Simulation summary

At the harmonic transition-state theory on rev-vdW-DF2 level, CN* ⟶ C* + N* on TaSi2(10-12) with Si termination (remark: this method missed its lab check on barriers; the surface itself rearranges) shows a log10 of the forward rate constant in s⁻¹ (200 °C) of 3.9, a log10 of the forward rate constant in s⁻¹ (300 °C) of 5.4, a log10 of the forward rate constant in s⁻¹ (400 °C) of 6.5 and a log10 of the backward rate constant in s⁻¹ (300 °C, per site at unit coverages) of 0.6. At the PBEsol level, wurtzite Al0.75Sc0.25N with Ca on 6.25% of the cation sites and compensating vacancies on 2.08% of the N sites (stress-free, one quasi-random Al33Sc12Ca3N47 cell, uniform polarization reversal through the layered hexagonal structure) (remark: the same calculation in r2SCAN+rVV10 missed its lab check; real films switch at far lower fields) shows an intrinsic coercive field from the path's steepest slope (forward) of 11.9 MV/cm and an intrinsic coercive field from the path's steepest slope (backward) of 8.8 MV/cm. According to ωB97X-D3(BJ), gaseous ZrCp(NH2)3⁺ (doublet, cation of: triamido(cyclopentadienyl)zirconium) has a zero-point energy of 4.326 eV. At the r2SCAN+rVV10 level, the reaction Si-N + H2 → Si-H + H-N of one molecule with one Si-N bond in glassy Si3N4 (in the product state for one representative 1.74 Å Si–N bond, attacked Si initially coordinated by 4 N, leaving N by 3 Si at 109° and 130° to that bond) (remark: a learned potential made the glass; the attacked bond doesn't fully break) shows a distance from the attacked Si to the leaving N of 1.93 Å, a distance from the attacked Si to the molecule's attacking H of 1.52 Å, a distance from the molecule's attacking H to the transferred H of 1.96 Å and a distance from the leaving N to the transferred H of 1.03 Å. At the r2SCAN+rVV10 level, the etch step (*O)2SiF2 + HF(g) + H2O(g) → (*O)SiF3 + *OH + H2O(g) (HF breaking the Si-O back bond, with H2O as the proton's relay; once the site has reacted with 1 HF) on α-cristobalite SiO2(101) with 4.9 F atoms per nm² (surface unit cell of 1.63 nm²) shows a lower bound on the transition state's imaginary frequency of 115 cm-1. At the r²SCAN level, Nb (space group Im-3m) (under uniaxial tension along [100], all other stress components relaxed) (remark: past the first instability in r2SCAN) shows a strain energy (at 20% tensile strain) of 247.9 meV/atom. According to HSE06, the point defect C_i in β-Ga2O3 (space group C2/m) (in the lowest-lying minimum on its diffusion path) (remark: not checked against measurements) has a lowest principal value of the elastic dipole (positive if it expands the crystal) (charge 0) of 9.4 eV, a middle principal value of the elastic dipole (positive if it expands the crystal) (charge 0) of 13.3 eV and a highest principal value of the elastic dipole (positive if it expands the crystal) (charge 0) of 23.7 eV. At the CCSD(T)//ωB97X-D3(BJ) level, electron-impact dissociative attachment of AlH2Br gas forming AlHBr and H⁻ (remark: not checked against measurements) shows a thermochemical threshold energy at 0 K of 2.83 eV. According to PBE0-D3(BJ), gaseous AlBr2I has a Al-Br distance (centre to ligand) of 2.228 Å, a Al-I distance (centre to ligand) of 2.444 Å, an intrinsic atomic orbital charge on the central Al of 0.70 e and a Bader charge on the central Al of 2.26 e. According to rev-vdW-DF2, ring-closed CCHCHCHCH adsorbed on the silicon-terminated (10-12) face of NbSi2 (remark: the surface itself rearranges) has a shortest bond from adsorbate C to surface Si of 1.85 Å, a shortest bond from adsorbate C to surface Nb of 2.36 Å, a longest C-C bond length within the adsorbate of 1.44 Å and a C-H bond length within the adsorbate of 1.09 Å. At the r2SCAN+rVV10 level, a free-standing (011) film of 8 cation layers cut from polar orthorhombic (Pca21) HfO2 (polar axis c, in-plane lattice relaxed, with areas as cut, with 1 × (OH⁻ added on the positive face and H⁺ added on the negative face) per 37 Å² cell) (remark: not checked against measurements; rough, as the bare film leaves this phase) shows an energy change from the bare film (per pair of charges put on the faces, taking up H2O, negative if favorable) of 0.028 eV. According to LAK on r2SCAN geometries, an O atom (neighbours Ga at 1.86 Å (which has 4 O), In at 2.15 Å (5 O), In at 2.30 Å (5 O), In at 2.30 Å (4 O); 3.57 Å from the defect) at an O vacancy holding one H (charge 0; as H on metal; the missing O was bonded to 1 In, 1 Ga and 1 Zn; nearest metals Zn at 1.7 Å, Ga at 1.9 Å, In at 2.8 Å, Ga at 3.2 Å and Zn at 3.7 Å) in a-InGaZnO4 (low density, 4.75 g/cc) (remark: not checked against measurements; a learned potential made the glass; it may ionize in a larger cell; this form is never the stable one in HSE06) has an isotropic ¹⁷O hyperfine coupling of -74.9 MHz, a principal ¹⁷O hyperfine value (smallest in size) of -67.8 MHz, a principal ¹⁷O hyperfine value (middle in size) of -68.1 MHz and a principal ¹⁷O hyperfine value (largest in size) of -88.8 MHz. According to HSE06, the point defect Mn_In in bixbyite In2O3 (space group Ia-3) (ground-state structure at each charge state q) (remark: the supercell may bias an open shell's anisotropy; not checked against measurements) has a lowest principal value of the elastic dipole (positive if it expands the crystal) (charge 0) of -10.1 eV, a middle principal value of the elastic dipole (positive if it expands the crystal) (charge 0) of -6.0 eV and a highest principal value of the elastic dipole (positive if it expands the crystal) (charge 0) of -2.6 eV. At the RPBE//rev-vdW-DF2 level, the reaction Si3H8* → SiH3SiH2SiH2* + H* on Ru/Si-terminated CsCl-type RuSi(110) (remark: the surface itself rearranges; it probably has a faster way to split) shows an energy of the transition state relative to the gas-phase reactant of -1.58 eV. According to HSE06, a substitutional fluorine impurity (F_O) in amorphous In-Ga-Zn-O of composition In:Ga:Zn = 1:4:1 (remark: a learned potential made the glass; not checked against measurements) has a standard deviation over sites of the reaction energy of filling the O vacancy (from ½F2, charge 0 when empty and +1 when filled, Fermi level at the conduction band minimum) of 0.48 eV and a standard deviation over sites of the reaction energy of filling the O vacancy (from ½F2, charge +2 when empty and +1 when filled, Fermi level at the conduction band minimum) of 0.54 eV. According to r²SCAN, an O vacancy with added 2 H near the interface of amorphous HfO2 on amorphous InGaZnO4 (2.4 Å into the amorphous InGaZnO4 from interface 1) (remark: one site in one model; includes a wider rearrangement of the stack; not checked against measurements) has a binding energy (positive if bound) relative to 2 free H atoms (charge +1 before and after) of 5.42 eV and a binding energy (positive if bound) relative to 2 free H atoms (charge 0 before and after) of 4.75 eV. At the ωB97M-V/C-PCM//B3LYP-D4 level, Si–O bond breaking in Si(OH)3-OTi(OH)3 (a cluster representing titanium silicate) via H3O⁺-assisted hydrolysis in water (3 added explicit waters, c(etchant) = 1 mol/L, along the associative path) (remark: this method missed its lab check; the metal has fewer neighbors than in many solids, so may react far more easily than its film; the metal may hold too few waters; forms with a further bridge, which can be much lower, were left out) shows a Gibbs energy barrier at 25 °C (largest rise from the reactants or any minimum reached first) of 73.2 kJ/mol and a log10 of the Eyring rate per bond in s⁻¹ (25 °C, 1 mol/L of etchant) of 0.0. At the rev-vdW-DF2//r2SCAN+rVV10 level, the reaction O-H* + O-SiH2I* → (O)2SiH2* + HI (later ligand exchange; following O-H* + SiH2I2 → O-SiH2I* + HI; the grafted Si is bonded to one O of the surface) on hydroxylated α-Al2O3(0001), with 15.3 bridging OH per nm² (1.37 nm² cell) (remark: r2SCAN+rVV10 missed its lab check on barriers; a lower path may exist; the products lie above the transition state; the saddle covers only part of the step) shows an activation barrier of 0.63 eV. At the TASK on r2SCAN+rVV10 geometries level, 2H-WSe2 (space group P63/mmc) with P replacing 1.56% of the Se atoms (5.0×10²⁰ cm⁻³) (layered bulk crystal, periodic neutral dopants, pristine r2SCAN+rVV10 cell, no SOC) (remark: not checked against measurements) shows a dopant scattering potential for holes (rms matrix element times cell volume, between states 0.95 Å⁻¹ apart and 0.27 eV from the band edge) of 6 eV Å³. At the RPBE on rescaled r2SCAN geometries level, a freestanding 0.67-nm-thick (010)-oriented thin film of Ni1 Si1 (space group Pnma) (4 layers of atoms, upper face decorated with ordered nitrogen adatoms at an areal density of 3.5 nm⁻²) (remark: this method missed its lab check on elements' work functions) shows a work function (mean of the top and bottom faces) of 4.62 eV. According to a mean-field microkinetic model on optB88-vdW//rev-vdW-DF2 (worse than guessing on published processes), thermal ALD of Ru on Ru(10-15) using Ru(dmbd)(CO)3 and H2O (doses: 10 Pa for 2 s then 100 Pa for 10 s, with 5 s purges, dmbd: 2,3-dimethylbutadiene) (remark: this model missed its lab check; every site acts as a step edge in the model; the model has no sink for the precursor's carbon, so any that stays limits growth) has a lowest temperature of the ALD window (scanned from 50 to 400 °C) of 200 °C. At the PBEsol level, the band of the rock of SiH2 bonded to Si (mixed with the wag of SiH2 bonded to Si; one mode per cell) at the reacting site after the step Si2H6(g) → Si2H5* + H* (at the two atoms of one dimer (bare Si and bare Si)) on clean Si(001)-(2×1) surface (2.4 nm² supercell) (remark: not checked against measurements; the product may have lower forms; rough, from few k-points) shows an infrared intensity (per cell, summed over both in-plane directions) of 65 km/mol. According to HSE06 (relaxed in HSE06), N on O's site in amorphous In-Ga-Zn oxide (In:Ga:Zn = 2:1:2) (at an O site originally bonded to Ga at 1.94 Å, Zn at 1.98 Å, Zn at 1.99 Å, In at 2.22 Å) (remark: a learned potential made the glass; not checked against measurements, and a related check on crystals missed; one site in one model) has a reaction energy of filling the O vacancy (negative if favourable) (from ½N2, charge 0 when empty and -1 when filled, Fermi level at the conduction band minimum) of -0.21 eV. At the rev-vdW-DF2//r2SCAN+rVV10 level, the etch reaction LaCl3(s) + CH3COOH(g) → LaCl2(CH3COO)(g) + HCl(g) of crystalline LaCl3 (space group P63/m) (remark: only r2SCAN+rVV10 has a lab check's verdict) shows an overall reaction energy per atom removed of 2.88 eV.